Simulation summary

| Crystal | Symmetry | System | Theory | Remark | Result |
|---|---|---|---|---|---|
| SbTe(10-15) surface | P-3m1, #164 | - | r²SCAN+D4 | - | work function 4.50 eV |
| Nb8Rh | R-3 | (3-1-21) surface | DFT (r2SCAN) | - | surface energy 2.56 J/m2 |
| Zr2O | Pbcn, #60 | - | DFT (r2SCAN) | - | density 6.91 g/cm³; energy above competing phases 5 meV/atom; cohesive energy 6.72 eV/atom; states at Fermi level 0.30 per eV per atom |
| Pd2BaSe4 | P2_1/m, #11 | - | DFT (r2SCAN) | - | formation energy -0.94 eV/atom |
| PbZr3C(001) surface | Pnma, #62 | - | DFT (r2SCAN) | - | surface energy 1.72 J/m2 |
| Fe8Tc | Fmmm, #69 | - | DFT (r2SCAN) | - | formation energy 0.02 eV/atom |
| BiSb2Te3 | P-3m1, #164 | - | rev-vdW-DF2 | - | volume 33.3 Å³/atom |
| ZnAg4Ge2S7 | Cc, #9 | - | hybrid DFT (HSE06) | - | calculated band gap 1.91 eV |
| As16S17 | P2, #3 | - | hybrid DFT (HSE06) | - | calculated least direct gap 2.31 eV |
| Au8Mn | I4/mmm, #139 | - | DFT (r2SCAN) | - | net magnetic moment 0.00 μB/atom |
| Co2B(211) surface | I4/mcm, #140 | - | DFT (r2SCAN) | - | adsorption energy of whole H2O in r2SCAN -0.67 eV |
| GaW2 | P-3m1, #164 | - | DFT (r2SCAN) | - | volume 15.5 Å³/atom |
| CsLaTe2 | R-3m | (10-14) surface | r²SCAN+rVV10 | - | semilocal electron affinity 2.73 eV; semilocal ionisation energy 4.62 eV |
| Nb15RuN16 | Fmm2, #42 | - | DFT (r2SCAN) | - | formation energy -1.18 eV/atom |
| Ga15Mg2Ca2(01-15) surface | R-3m, #166 | - | DFT (r2SCAN) | - | surface energy 0.50 J/m2 |
| ordered Mg0.25Zn0.75Se | P-43m, #215 | - | DFT (r2SCAN) | no self-trapped carrier was found | hole self-trapping energy 0.00 eV |
| SrBiO2(NO3) | Cmcm | - | DFT (r2SCAN) | - | formation energy -1.49 eV/atom |
| IrRu3(0001) surface | P6_3/mmc, #194 | sites: 1 | RPA, on RPBE's structures | - | adsorption energy of H2O in the RPA -0.50 eV; adsorption energy of NH3 in the RPA -1.00 eV; adsorption energy of H2O less that of NH3 in the RPA 0.51 eV |
| PdFe3Sb8 | P2/m, #10 | - | DFT (r2SCAN) | - | density 8.07 g/cm³; energy above competing phases 58 meV/atom; cohesive energy 3.24 eV/atom; states at Fermi level 0.18 per eV per atom |
| B2 AuCs | - | - | the study of doping limits (r²SCAN, against HSE06's band edges) | - | n-type doping limit below the conduction-band bottom -1.56 eV; p-type doping limit above the valence-band top 1.05 eV |
| Ni4SiB | Pnma | (114) surface | PET-MAD, on structures that it relaxed and DFT didn't | on (114), next to B and Ni | barrier to splitting gaseous N2 by a learned potential, which relaxed the structures 1.20 eV; barrier to splitting adsorbed N2 by a learned potential, which relaxed the structures 1.91 eV; transition-state energy for splitting N2 by a learned potential, which relaxed the structures 1.20 eV; energy of N2's fragments side by side by a learned potential, which relaxed the structures -0.45 eV |
| Al2HfGe(001) surface | I4/mmm, #139 | - | DFT (r2SCAN) | - | surface energy 1.28 J/m2 |
| MoGa31Sb24As8 | Cm | - | r²SCAN+rVV10 | - | shear modulus 33 GPa; Young's modulus 82 GPa |
| Co2Fe8Si | R-3m, #166 | - | DFT (r2SCAN) | - | mean energy of a set of vacancies 1.58 eV |